Calculations on a Zn atom (bonded to 4 O; 3.21 Å from the defect) at an O vacancy holding one H (charge +1; as H on metal; the missing O was bonded to 2 In and 1 Ga; nearest metals Ga at 1.8 Å, In at 2.2 Å, In at 2.4 Å, Ga at 3.4 Å and Zn at 3.5 Å) in a-InGaZnO (In:Ga:Zn = 3:1:2) with HSE06 on r²SCAN geometries (remark: such values missed their lab check; a learned potential made the glass) yield a ⁶⁷Zn NMR quadrupolar coupling parameter C_Q of 24.0 MHz.
With rev-vdW-DF2, we obtain for the reaction MoO2Br2(g) + 5 SiH2I2(g) → MoSi2(s) + SiBr2(g) + 2 SiO(g) + 5 H2(g) + 10 I(g) (remark: this method missed its lab check, putting depositions too far uphill) an E_elec(products) − E_elec(reactants) of 19.16 eV, a free energy change of the reaction at 200 °C, 1 bar of each gas of 12.87 eV, a free energy change of the reaction at 300 °C, 1 bar of each gas of 11.61 eV and a free energy change of the reaction at 400 °C, 1 bar of each gas of 10.34 eV.
With rev-vdW-DF2, we obtain for the band of the Si-H stretch of SiH bonded to three Si (2 modes per cell) at the reacting site before the step Si2H5* → SiH* + SiH4(g) (at two bonded surface atoms (Si-Si2H5 and Si-H)) on Si(110) surface with all other sites capped by H (1.3 nm² cell) an intensity-weighted average harmonic wavenumber of 2089 1/cm.
Calculations on Hf₀.₅Zr₀.₅O₂ (polar orthorhombic Pca2₁) doped with Be on 6.25% of the cation sublattice and charge-balanced by vacancies on 3.12% of O sites (stress-free, one quasi-random Hf15Zr15Be2O62 cell, single domain, axis 1 the long one and 3 along the polarization as counted from fluorite) with r²SCAN+rVV10 (remark: not checked against measurements) yield a second-order elastic constant C44 of 73 GPa, a second-order elastic constant C55 of 68 GPa and a second-order elastic constant C66 of 94 GPa.
With PBE0-D3(BJ), we obtain for gaseous SiF3Br an interatomic distance between the central silicon atom and the fluorine atom of the ligand of 1.567 Å, an interatomic distance between the central silicon atom and the bromine atom of the ligand of 2.159 Å, an IAO partial charge of the central Si atom of 1.85 e and an atoms-in-molecules (AIM) charge of the central Si atom of 3.21 e.
Calculations on Cl replacing N in 2H-aluminum nitride (charge +2, no free-carrier scattering, 1e20 defects/cm³) with HSE06 (partly with r²SCAN force constants) + T-matrix and Boltzmann transport (remark: the same calculation in r2SCAN missed its lab check on dopants that give free carriers; the defect's scattering is probably a little low) yield a mean defect scattering rate of 2 THz phonons of 0.29 ns⁻¹, a mean defect scattering rate of 3 THz phonons of 2.1 ns⁻¹, a mean defect scattering rate of 4 THz phonons of 15 ns⁻¹, a mean defect scattering rate of 6 THz phonons of 180 ns⁻¹, a mean defect scattering rate of 8 THz phonons of 140 ns⁻¹ and a mean defect scattering rate of 12 THz phonons of 130 ns⁻¹.
With PBEsol on rescaled r²SCAN geometries, we obtain for interstitial O in CoSi (P213) (under 1 bar of O2, if no compound forms) (remark: not checked against measurements) a log₁₀ solubility of O (O/host atomic ratio) at 100 °C of -21.2, a log₁₀ solubility of O (O/host atomic ratio) at 400 °C of -13.9 and a log₁₀ solubility of O (O/host atomic ratio) at 800 °C of -10.5.
With rev-vdW-DF2, we obtain for an ordered monolayer of the silanetriol C4H12O3Si (O-H* + R-Si(OH)3 → O-Si(OH)2R* + H2O, R = butyl) on (101)-oriented α-cristobalite SiO₂ with 4.9 × 10¹⁴ single ≡Si-OH groups per cm² (2.45 molecules per nm², 1 per cell) (remark: this kind of calculation missed its lab check; such tilts were far too large; the silanes aren't cross-linked) a chain tilt with respect to the substrate normal of 72 degrees.